First-principles data

According to DFT (r2SCAN), the zirconium cobalt nitride Zr4Co2N (Fd-3m) has a mass density of 7.33 g/cm³, an energy relative to competing phases of 55 meV/atom, a cohesive energy per atom of 6.01 eV per atom and a density of states at the Fermi level of 0.52 per eV per atom.